Computed values

HSE12 gives the (100) surface of Pb5Se2Te3 (space group I4/mmm) (8.9 Å film) an electron affinity χ of 3.64 eV.
r²SCAN+D3(BJ)-ATM predicts that the (010) surface of Sc3GaAlN5 (space group Imm2) (4.4 Å film) has an electron affinity χ of 2.46 eV.
LDA gives a thin (010)-oriented layer of Ag2RbCl3 (about 8 Å thick (on the ordered crystal's own axes), with Au for the outermost Ag) an electron affinity χ of 4.61 eV.
SCAN+rVV10 gives half-Heusler CdNaAs (1 1 0) (4.6 Å film) an electron affinity χ of 2.74 eV.
GGA-PBEsol predicts that the (311) surface of CaF2 (space group Fm-3m) (8.2 Å film) has an electron affinity χ of 1.42 eV.
LDA predicts that LaAs2 (0 0 1) (space group P2_1/c, #14) (10.2 Å film) has an electron affinity χ of 3.41 eV.
WC gives Sn4GeTe5 (1 1 0) (space group I4, #79) (13.9 Å film) an electron affinity χ of 3.69 eV.
GGA-PBEsol predicts that ZnMgSi2O6 (0 0 1) (space group C2/c, #15) (9.9 Å film) has an electron affinity χ of 4.09 eV.
HSE predicts that La2SrS2F4 (1 0 0) (space group I4/mmm, #139) (8.0 Å film) has an electron affinity χ of 2.05 eV.
Experimentally, SnS2 (P-3m1) has an electron affinity of 4.16 eV (single crystal, 300 K, slight surface contamination, possible band bending, XPS and IPES). PBEsol+D3(BJ) gives a 2D sheet of SnS2 (space group R-3m, #166) (2 layers) an electron affinity χ of 5.25 eV.
GGA-PBEsol gives Zn2KRbP2 (11-20) (space group P-3m1, #164) (10.1 Å film) an electron affinity χ of 2.54 eV.
HISS gives I substituting for Se in a sheet of Ga2SeS (1 in 8) (remark: doubtful) an electron affinity χ of 3.91 eV.
GGA-PBEsol gives the (0001) surface of Na3ScBr6 (space group P-31c) (6.5 Å film) an electron affinity χ of 2.92 eV.
SG4 predicts that the (010) surface of Rb2Au2SeTe (space group Amm2) (14.0 Å film) (remark: doubtful: the cells may differ in a second way, such as a distortion that only some of them made, so their differences needn't come from the stated change) has an electron affinity χ of 2.53 eV.
In the lab, V2O5 (Pmmn) shows an electron affinity of 6.46 eV. r²SCAN+D3(BJ) predicts that the (100) surface of α-V2O5 (space group Pmmn) (8.8 Å film) has an electron affinity χ of 5.69 eV.
GGA-PBEsol predicts that the (10-11) surface of CaMg2P2O8 (space group P-3) (11.5 Å film) has an electron affinity χ of 2.25 eV.